{"compound": "amorphous Si₃N₄ functionalized with fluorine at 4.3 atoms/nm² and NH at 4.3 groups/nm²", "system": "reaction F* + Hf(OtBu)4 → OtBu* + HfF(OtBu)3 (Hf(OtBu)4 = tetrakis(tert-butoxo)hafnium), surface cell area 1.16 nm²", "method": "r²SCAN+rVV10", "remark": "crowded by its periodic images; one patch of a glass that a learned potential made; the slab has a lower form", "QTAIM charge of the reacting Si atom at the transition state [e]": 3.19, "QTAIM charge of the reacting F atom at the transition state [e]": -0.87, "QTAIM charge of the reacting Hf atom at the transition state [e]": 2.67, "QTAIM charge of the reacting O atom at the transition state [e]": -1.26}
{"compound": "OCH₃-covered SiO₂(101) in the α-cristobalite phase with an areal density of 4.9 OCH₃/nm²", "system": "reaction OMe* + RuO4 → RuO4(OMe)* (bound by one of its O in the place of that OMe), surface cell area 1.63 nm²", "method": "r²SCAN+rVV10", "QTAIM charge of the reacting Si atom at the transition state [e]": 3.35, "QTAIM charge of the reacting Ru atom at the transition state [e]": 2.44}